Calculations on orthorhombic AgCa2Si3 (space group Fddd, No. 70) with r²SCAN yield a field gradient Vzz (Ag) of 14.5 ×10²¹ V/m² and a field gradient's asymmetry (Ag) of 0.03. With r²SCAN, we obtain for monoclinic AuAg2Pt (space group C2/m, No. 12) a field gradient Vzz (Ag) of -5.23 ×10²¹ V/m² and a field gradient's asymmetry (Ag) of 0.06. Calculations on monoclinic Fr6H5Br (space group C2/m, No. 12) with r²SCAN+rVV10 yield a field gradient Vzz (Br) of -0.44 ×10²¹ V/m², a field gradient's asymmetry (Br) of 0.65, a quadrupole coupling size (Br) of 3.29 MHz and a highest NQR line (Br) of 1.76 MHz. Calculations on orthorhombic SnHfS3 (space group Pnma, No. 62) with r²SCAN+rVV10 yield a field gradient Vzz (Hf) of -2.88 ×10²¹ V/m², a field gradient's asymmetry (Hf) of 0.35, a quadrupole coupling size (Hf) of 234 MHz, a highest NQR line (Hf) of 49.6 MHz, a field gradient Vzz (Sn) of -12.5 ×10²¹ V/m² and a field gradient's asymmetry (Sn) of 0.65. With r²SCAN+U, we obtain for triclinic Pu3HgK2O12 (space group P-1, No. 2) a field gradient Vzz (K) of -2.40 ×10²¹ V/m², a field gradient's asymmetry (K) of 0.84, a quadrupole coupling size (K) of 3.50 MHz and a highest NQR line (K) of 1.95 MHz. With r²SCAN+rVV10, we obtain for hexagonal PdY6Sb2 (space group P-62m, No. 189) a field gradient Vzz (Pd) of 13.3 ×10²¹ V/m², a field gradient's asymmetry (Pd) of 0.00, a quadrupole coupling size (Pd) of 212 MHz, a highest NQR line (Pd) of 63.5 MHz, a field gradient Vzz (Sb) of -3.22 ×10²¹ V/m² and a field gradient's asymmetry (Sb) of 0.00. With r²SCAN, we obtain for tetragonal ScBi2O4Cl (space group P4/mmm, No. 123) a field gradient Vzz (Cl) of 2.01 ×10²¹ V/m², a field gradient's asymmetry (Cl) of 0.00, a quadrupole coupling size (Cl) of 3.97 MHz and a highest NQR line (Cl) of 1.98 MHz. Calculations on trigonal SnMgTeO6 (space group P-31c, No. 163) with r²SCAN yield a field gradient Vzz (Mg) of 0.164 ×10²¹ V/m², a field gradient's asymmetry (Mg) of 0.00, a quadrupole coupling size (Mg) of 0.790 MHz, a highest NQR line (Mg) of 0.237 MHz, a field gradient Vzz (Sn) of 7.65 ×10²¹ V/m² and a field gradient's asymmetry (Sn) of 0.00.